## the CsCl-type NiAl(110) / 4 atomic planes of hcp Ru(0001) / CsCl-type NiAl(110) junction, listed from the bottom up, matched at 7:13:7 surface cells, strained by up to 1.4%, close-packed rows parallel
DFT (PBEsol) results
remark: the same calculation in r2SCAN missed its lab check; an idealized interface
adhesion work at the Ru/top NiAl interface: 4.31 J m-2

## fcc Cu(001) / 4 atomic planes of rock-salt TiN(001) / fcc Cu(001) junction, layers given from bottom to top, coincidence supercell of 13:10:13 surface cells, strain ≤ 2.4%, close-packed directions rotated by 15° then 15° from one crystal to the next
RPBE results
remark: the same calculation in r2SCAN missed its lab check; an idealized interface
adhesion strength as work of adhesion, TiN to overlying Cu: 0.69 J m-2

## CsCl-type RhAl(110) / one sheet of graphene / CsCl-type RhAl(110) junction, bottom to top, 5:12:5 surface-cell match, max strain 0.6%, close-packed rows of each layer rotated 5° then 5° from the layer below, zigzag rows for the sheet
vdW-DF-cx results
remark: the same calculation in r2SCAN missed its lab check; an idealized interface
work of adhesion (between the graphene and the upper RhAl): 0.43 J/m²

## the C11b WSi2(110) / one sheet of graphene / C11b WSi2(110) junction, listed from the bottom up, matched at 4:13:4 surface cells, strained by up to 1.2%, each crystal's close-packed rows turned from the last one's by 16° then 16°, taking the sheet's zigzag rows
rev-vdW-DF2 results
remark: the same calculation in r2SCAN missed its lab check; an idealized interface; a lower structure may exist
work of adhesion (between the graphene and the upper WSi2): 0.45 J/m²

## C54 TiSi2(001) / 7 atomic planes of N-terminated rock-salt TiN(111) / C54 TiSi2(001) junction, bottom → top, 3:7:3 in-plane cells, strain ε_max = 3%, twist between close-packed rows θ12 = 18° and θ23 = 18°, a < b < c
RPBE results
remark: the same calculation in r2SCAN missed its lab check; an idealized interface
work of adhesion of the top TiSi2 on TiN: 2.08 J m-2

## the Mo-terminated A15 Mo3Si(001) / 4 atomic planes of hcp Ru(0001) / Mo-terminated A15 Mo3Si(001) junction, listed from the bottom up, matched at 4:15:4 surface cells, strained by up to 1.4%, each crystal's close-packed rows turned from the last one's by 14° then 14°
DFT (PBEsol) results
remark: the same calculation in r2SCAN missed its lab check; an idealized interface
adhesion work at the Ru/top Mo3Si interface: 3.97 J m-2

## bcc/hcp Ta(110)/Ru(0001) heterointerface, bottom layer named first, 9:11 surface-cell coincidence, residual strain ≤ 0.1%, close-packed rows at 5° to those of the preceding crystal
DFT (r2SCAN) results
remark: this method missed its lab check; an idealized interface
work of adhesion between lower Ta and upper Ru: 5.36 J m-2

## fcc Cu(111)/bcc Ta(110)/fcc Cu(111) trilayer with a spacer 7 atomic planes thick, bottom-to-top order, 14:10:14 commensurate interface supercell (surface cells per layer), max. strain 2.1%, layer-to-layer twist of close-packed rows 9°, then 9°, top and bottom electrodes aligned
RPBE results
remark: the same calculation in r2SCAN missed its lab check; an idealized interface
thermodynamic work of adhesion, Ta/upper Cu interface: 2.77 J m-2

## hcp Ru(0001) / Al-terminated Cmmm Al2Ti(001) junction, bottom layer named first, 15:4 surface-cell coincidence, residual strain ≤ 1.8%, close-packed rows at 13° to those of the preceding crystal
DFT (r2SCAN) results
remark: this method missed its lab check; an idealized interface
Wad (Al2Ti on Ru): 4.05 J m-2

## contact between hcp Re(0001) (bottom) and fcc Rh(111) (top), from bottom to top, strain no more than 1.3%, close-packed rows aligned
DFT (r2SCAN) results
remark: this method missed its lab check; an idealized interface; it has moments that may be an artifact
work of adhesion between lower Re and upper Rh: 5.67 J m-2

## FCC Cu (111) / C2/m Al8Mo3 (010) heterostructure, bottom layer named first, 16:1 surface-cell coincidence, residual strain ≤ 2.9%, close-packed rows at 1° to those of the preceding crystal
DFT (PBEsol) results
remark: the same calculation in r2SCAN missed its lab check; an idealized interface
Wad (Al8Mo3 on Cu): 3.17 J m-2

## metal/barrier/metal stack of fcc Ir(111), 4 atomic planes of NaCl-structure TaN(001), and fcc Ir(111), bottom/middle/top, surface cell ratio 15:10:15, ε_max = 1.5%, in-plane rotation of close-packed rows between adjacent crystals 4° (lower interface), 4° (upper interface), twin-related leads
DFT (r2SCAN) results
remark: this method missed its lab check; an idealized interface
adhesion strength as work of adhesion, TaN to overlying Ir: 4.19 J m-2